{"compound": "monoclinic HfO2", "space_group": "P21/c", "system": "hydrogen interstitial next to the hydrogen interstitial, charge +1, spin 1/2, about C1 symmetry, nucleus: Hf with 7 O at 2.05 to 2.26 Å, 5.64 Å from the atom with the most spin", "method": "r2SCAN on HSE06 geometries", "remark": "hardly checked against measurements for such a metal; this charge is never the stable one; the orbital term is left out, and may be large; the isotropic part lacks core polarization", "A_iso(¹⁷⁷Hf) [MHz]": 13.9, "¹⁷⁷Hf dipolar HFC A_dip (A∥ = A_iso + 2A_dip) [MHz]": -0.38}